Ni in the symmetric tilt Σ3(111)/[11̄0] GB of fcc Cu, Γ = 1/0.66 atoms/nm² / r2SCAN (remark: only its sign was checked against measurements) / Rice-Wang ΔW_sep per solute, most favorable free-surface site on either side of the fracture (< 0 embrittling) 0.02 eV / solute-induced change in work of separation, with the solute at its most stable site on either fracture surface 0.00 J m⁻²
pristine TiN(100), surface Ti atom (bonded to 5 N, and to C of the adsorbate; 0.1 Å above the adsorbate-free surface's top heavy atom) beside intact adsorbed W(CO)6, surface concentration Γ = 0.86 nm⁻² / PBEsol ΔSCF on r²SCAN+rVV10 geometries (remark: its lab check passed, but had no case like this) / binding energy offset of the titanium 2p3/2 photoemission peak from the substrate's own peak -0.07 eV
reaction Mo(N(CH3)2)2* → Mo(CH3NCH2)(N(CH3)2)* + H* on Si-terminated Mo3Si(110) / harmonic transition-state theory on RPBE//rev-vdW-DF2 (remark: the barrier may be too low, as DFT didn't follow the whole path) / log10 of the forward rate constant in s⁻¹ at 200 °C 6.3 / log10 of the forward rate constant in s⁻¹ at 300 °C 7.6 / log10 of the forward rate constant in s⁻¹ at 400 °C 8.5 / log10 of the reverse rate constant in s⁻¹ at 300 °C, per site at unit coverages 9.8
ZrN in Fm3̄m, N lattice sites left vacant at random, mean over directions with stationary atoms, defect-to-lattice-site ratio 5.8:100, or 12% of the nitrogen positions / r²SCAN + Kubo-Greenwood on PBEsol geometries (remark: not checked against measurements) / ρ_res 69.2 uOhm cm / residual electrical resistivity normalized by defect concentration 12 μΩ cm per % of sites
In-substituted AlN in the layered hexagonal phase, kept flat, with In at 41.7% cation-site occupancy, zero pressure, one Al₂₈In₂₀N₄₈ SQS / r²SCAN+rVV10 / V/N_cation 23.68 Å^3 / axial ratio c/a 1.315
the fcc Ir(111) / 12.1 S atoms per nm² / fcc Ir(111) junction, listed from the bottom up, close-packed rows parallel, the two leads aligned / LAK + Landauer transport (remark: the same calculation in r2SCAN missed its lab check on sharp joins of pure metals; an idealized interface) / area-normalized resistance 0.913 fΩ m² / ⟨R⟩, average electron reflection probability 62.9 % / ballistic Landauer conductance per unit area 0.6895 ×10¹⁵ S/m²
C in Fd3̄m, cleavage fracture on (100) planes, bulk interplanar distance at the cut d = 0.89 Å, reconstructed, in-plane cell lengths 2.52 and 5.03 Å / r2SCAN (remark: not checked against measurements) / relaxed work of separation W_sep for the lowest-energy structure found with r2SCAN (both surfaces combined) 10.38 J m⁻²
4H-SiC, O–P complex (O_C–P_C), energetically preferred configuration in each charge state / HSE06 (remark: the pair may not be bound; not checked against measurements) / charge-state +3 relaxation volume, Fermi level pinned to the valence band edge 11.3 Å^3 / trace of the relaxation volume tensor for q = +3, E_F at the CBM 12.4 Å^3 / dE_f/dε_∥ ((001) biaxial strain, tension positive, charge state +3, E_F = E_VBM) -442 meV/% / rate of change of the formation energy with uniaxial-stress tensile strain along [100], q = +3, Fermi energy at the valence band edge, lowest value over orientations -191 meV/% / formation energy change per unit tensile strain under [100] uniaxial stress, highest value over orientations, q = +3, E_F at the valence band maximum -142 meV/%
clean Si₀.₇₅Ge₀.₂₅(001)-(2×1) at the in-plane lattice constant of Si (−1.0% strain), reaction GeH4(g) → GeH3* + H* (dissociative adsorption) at the two atoms of one dimer (bare Si and bare Si), in-plane supercell area 2.36 nm² / transition-state theory on rev-vdW-DF2//r²SCAN+rVV10 (remark: r2SCAN+rVV10 missed its lab check on barriers; one random arrangement of the alloy) / common logarithm of the rate constant in s⁻¹ for the adsorbed reactant to cross the barrier at 800 °C 10.4
zinc-blende InP in F4̄3m, Sr dopant on an In site, using elemental reference phases for the atomic chemical potentials / r²SCAN+rVV10 with HSE06 band edges (remark: not checked against measurements) / formation energy with the Fermi level at midgap 0.33 eV / defect charge state q (E_F at midgap) -1 e
monoclinic Ga₂O₃, C–Ge complex (C_O–Ge_Ga), charge -1, on the O site with 4 Ga at 1.87 to 2.07 Å and the Ga site with 4 O at 1.84 to 1.87 Å, atom: Ge with 3 O at 1.81 to 1.83 Å and 1 C at 1.82 Å, part of the defect / r²SCAN ΔSCF (remark: such values missed their lab check) / Ge 2p binding energy minus that of germanium substituting for gallium in charge state +1 -1.89 eV / Ge 2p BE shift due to initial-state effects, relative to the Ge-on-Ga defect at q = +1 -1.56 eV / core-hole screening contribution to the Ge 2p binding-energy shift with respect to substitutional Ge_Ga with charge +1 -0.33 eV
NO/Ru(0001) adsorption system / detailed balance with unit sticking on r²SCAN+rVV10//rev-vdW-DF2 (remark: the same calculation in rev-vdW-DF2 missed its lab check on binding energies) / lg(k_des/s⁻¹) at T = 200 °C -13.6 / lg(k_des/s⁻¹) at T = 300 °C -8.4 / lg(k_des/s⁻¹) at T = 400 °C -4.7
single H substituting for one O in amorphous In–Zn oxide of composition In:Zn = 2:1, averaged over sites, E_F = CBM, ½O₂ and ½H₂ references / HSE06 (relaxed in HSE06) (remark: a learned potential made the glass; not checked against measurements) / E_form, charge state +1 2.45 eV
a-Si₃N₄ surface bearing 4.3 NH₂ groups and 4.3 NH groups per nm², (cyclopentadienyl)tris(dimethylamido)hafnium adsorbed on a full inhibitor layer of butanal (bound by butanal → C4H8O*; 0.9 per nm²), in-plane cell area 1.16 nm² / transition-state theory on r²SCAN+rVV10 (remark: not checked against measurements; one patch of a glass that a learned potential made; the slab has a lower form; with estimated vibrations) / Arrhenius activation energy E_a,des for desorption of the intact molecule, T = 250 °C 1.07 eV / log10 of the attempt frequency for molecular desorption in s⁻¹ at 250 °C 19.1 / log10[k_des,mol (s⁻¹)] at 150 °C 6.4 / log10[k_des,mol (s⁻¹)] at 250 °C 8.8 / log10[k_des,mol (s⁻¹)] at 350 °C 10.5
rutile-structured TiO₂ with 2 scandium substituted for titanium and 1 missing oxygen atom per 16 formula units, relaxed to zero stress, lowest-energy configuration sampled, SG P1 / PBEsol (remark: not checked against measurements; the rutile cell can't hold a distortion that may lower it) / computed band gap 2.08 eV
reaction Co(Cp)* → Co(cyclo[CCHCHCHCH])* + H* on Al/Co-terminated CoAl(110) / harmonic transition-state theory on RPBE//rev-vdW-DF2 (remark: may include the slab's own magnetism) / log10 of the forward rate constant in s⁻¹ at 200 °C -0.8 / log10 of the forward rate constant in s⁻¹ at 300 °C 1.4 / log10 of the forward rate constant in s⁻¹ at 400 °C 3.0 / log10 of the reverse rate constant in s⁻¹ at 300 °C, per site at unit coverages 6.6
polar o-phase (Pca21) HfO₂ containing uncompensated O vacancies at a site concentration of 3.12%, Hf₃₂O₆₂ cell relaxed to zero stress, P reversal in 32 f.u., lowest-energy path obtained with no constraints imposed / r²SCAN+rVV10 / transition-state volume per cation 32.68 Å^3 / computed band gap (at the transition state) 1.68 eV
(2×1) Si(100) with H on every dimer atom, one each, after 1.7 nm⁻² of the H is displaced by I, removal of one surface atom as SiI(g), 1.18 nm² slab cell / rev-vdW-DF2//r²SCAN+rVV10 (remark: not checked against measurements; an upper bound) / E_removal (easiest site found, any ligands from the surface) 5.98 eV
OH-terminated amorphous SiO₂ (4.1 OH nm⁻²), surface O atom (bonded to H and Si, and to Mo of the adsorbate; donating an H bond to O; level with the adsorbate-free surface's top heavy atom) beside intact adsorbed MoOCl4, surface concentration Γ = 0.69 nm⁻² / PBEsol ΔSCF on r²SCAN+rVV10 geometries (remark: its lab check passed, but had no case like this; one small patch, and a learned potential made the glass; the surface is metastable, as it has a lower form) / O 1s core-electron binding energy (CEBE) from the adsorbate-free substrate's vacuum level on a scale anchored to one measured line 538.27 eV / binding energy offset of the oxygen 1s photoemission peak from the substrate's own peak 0.11 eV
initially bare Si0.5Ge0.5(100), with buckled dimers (p(2×2)), after adsorbing 13.1 F per nm², reaction HF(g) → F(surface) + 1/2 H2(g), 1.23 nm² slab cell / RPBE//r²SCAN+rVV10 (remark: r2SCAN+rVV10 missed its lab check on metals; a rebuilt layer, which a real surface needn't reach; one random arrangement of the alloy) / avg. reaction energy, zero to current coverage -1.22 eV
gas-phase dissociative ionization e⁻ + AlCl3(SMe2) → AlCl2(SMe2) + Cl⁺ + 2 e⁻ / B2GP-PLYP-D3(BJ)//ωB97X-D3(BJ) (remark: not checked against measurements) / 0 K thermochemical limit for the reaction 18.12 eV
amorphous InGaZnO4, Zn atom (bonded to 5 O; 3.78 Å from the defect) at an O vacancy (charge 0; the missing O was bonded to 3 In and 1 Ga; nearest metals Ga at 1.8 Å, In at 2.0 Å, In at 2.3 Å, In at 2.6 Å and Ga at 3.6 Å) / r2SCAN (remark: not checked against measurements; a learned potential made the glass; it may ionize in a larger cell; with the core hole its sign may differ) / initial-state ΔBE(Zn 1s) vs. the Zn mean in the defect-free film 0.34 eV / Zn 1s BE shift (initial state only, same atom, defective minus pristine) 0.18 eV
D024 HfPd₃ in P6₃/mmc, r2SCAN-optimized geometry / LAK + Boltzmann transport with a constant relaxation time (remark: the same calculation in r2SCAN missed its lab check on Hall coefficients for a constant mean free path; a component's sign depends on the scattering that is assumed) / 295 K ordinary Hall coeff. (low field, B along a, − for electrons, + for holes) 6.80 ×10⁻¹⁰ m³/C / 295 K low-field ordinary Hall coefficient (B along c, electrons negative, holes positive) 26.0 ×10⁻¹⁰ m³/C / ordinary Hall effect (OHE) coefficient averaged over orientations at 295 K (weak field, negative for electrons) 13.2 ×10⁻¹⁰ m³/C
ruthenium interstitial in hydrogenated SiCN glass, 21 at.% hydrogen, averaged over the lowest-energy site in each cell / PBEsol on r²SCAN geometries (remark: not checked against measurements; the glass is a bond-switching model; the guest binds to a flaw of the glass in some cells; this method may prefer other sites; charge or spin leaves the guest in some cells; inside a band) / (2+/+) charge transition level above the VBM -0.30 eV